Simulation summary

r2SCAN on HSE06 geometries predicts that Au on Si's site next to interstitial Fe in diamond cubic Si [Fd-3m] (charge +1, spin 1, about Cs symmetry, nucleus: Si with 4 Si at 2.35 to 2.41 Å and 1 Fe at 2.66 Å, 2.66 Å from the atom with the most spin) (remark: may be spin-contaminated; the isotropic part lacks core polarization) has an isotropic part of the ²⁹Si hyperfine tensor of -7.14 MHz and an anisotropic ²⁹Si hyperfine constant b (A∥ = a + 2b) of -1.77 MHz.
r2SCAN on HSE06 geometries predicts that a B_{Si}-Mg_{Si} pair in 4H-CSi [P6_3mc] (4H polytype, charge -2, spin 1/2, on the quasi-cubic site of Si and the quasi-cubic site of Si, about C1 symmetry, nucleus: Si with 4 C at 1.87 to 1.91 Å, 1.88 Å from the atom with the most spin) (remark: the isotropic part lacks core polarization) has an isotropic part of the ²⁹Si hyperfine tensor of 28.6 MHz and an anisotropic ²⁹Si hyperfine constant b (A∥ = a + 2b) of 0.97 MHz.